Simulation summary

We ran r2SCAN0+SOC on F4 K2 O2 W1 (C2/m) and found that its volume is 14.9 Å^3/atom.